Computed values

MgSrH4 in #36 | DFT (PBE) | total (electronic + ionic) dielectric constant 13
wurtzite GaP in P63mc, -1.5% biaxial strain in the (0001) plane | r2SCAN meta-GGA | total (electronic + ionic) dielectric constant 11; vs experiment: unstrained GaP (cubic, F-43m): static permittivity 11.1